Simulation summary

α-quartz SiO2, O-As pair (O_i–As_Si), charge 0, spin 1/2, about C1 symmetry, nucleus: Si with 4 O at 1.61 to 1.62 Å, 3.02 Å from the atom with the most spin / DD-PBE0 on HSE06 geometries (remark: the isotropic part lacks core polarization) / isotropic ²⁹Si hyperfine coupling a: 0.04 MHz / axial ²⁹Si hyperfine coupling b (A∥ = a + 2b): -0.48 MHz
gas-phase dissociative electron attachment e⁻ + Ti(OMe)3 → Ti(OMe)2⁻ + OCH3 / CCSD(T)//ωB97X-D3(BJ) (remark: not checked against measurements) / thermochemical threshold energy at 0 K: 4.26 eV
MoP [#187], free-standing [10-10] nanowire (d = 0.44 nm), modeled as a periodic Mo3P3 cell of 6 atoms / RPBE on rescaled r2SCAN geometries (remark: partly reconstructed from the ideal cut) / density of states at the Fermi level: 0.450 states/(eV atom)
P replacing Ti at the (113) twin boundary in C54-phase TiSi2, Γ = 1/0.72 atoms/nm², orthorhombic axes labelled so that a < b < c / r²SCAN (remark: not checked against measurements; the fracture surfaces are metastable) / Rice-Wang change in the work of separation per solute atom (negative if embrittling) (solute left where the cleavage finds it): -0.95 eV / change in the work of separation per area (solute left where the cleavage finds it): -0.21 J/m² / free-surface segregation energy from a substitutional site in bulk TiSi2 (negative if bound) (solute left where the cleavage finds it): -3.42 eV